3C-SiC, Cd substitutional on Si, charge state -2 | r²SCAN | onsite force constant Φii of the cadmium atom along any direction 15.9 eV/Å²
the reaction SiF2CH3* → SiFCH3* + F* on Si-terminated PtSi(011) (axes b < a < c) | r2SCAN+rVV10//rev-vdW-DF2 (remark: not checked against measurements) | reaction energy relative to isolated adsorbed species, without coadsorbate interactions -0.14 eV